{"formula": "hydroxyl-covered (-111) face of monoclinic-phase HfO2 with 2.3 singly coordinated and 2.3 bridging OH species per nm²", "case": "reaction O-[C3H9Si]* + HfCl4 → O-HfCl3* + [C3H9Si]Cl at a full inhibitor layer of (dimethylamino)trimethylsilane (bound by SiMe3(NMe2) + H* → SiC3H9* + C2H7N; 3.1 per nm²), 1.31 nm² supercell, gas pressure 10 Pa", "xc": "transition-state theory on optB88-vdW//r2SCAN+rVV10", "remark": "not checked against measurements; a higher saddle may lie on the way; with estimated vibrations", "log10 of the net rate per site in s⁻¹, ignoring competing reactions (150 °C)": -28.4, "log10 of the net rate per site in s⁻¹, ignoring competing reactions (250 °C)": -23.2, "log10 of the net rate per site in s⁻¹, ignoring competing reactions (350 °C)": -19.7}